First-principles data

strontium osmium oxide (SrOs₂O₆) (R32), share: 10
functional: HSE06 with 10% exact exchange
HSE06 gap at a Fock exchange fraction of 10%: 0.60 eV